Calculations on CsCd13 [Fm-3c, no. 226] with r²SCAN yield a nearest neighbours (Cd–Cd) of 2.90 Å and a nearest neighbours (Cs–Cd) of 4.04 Å.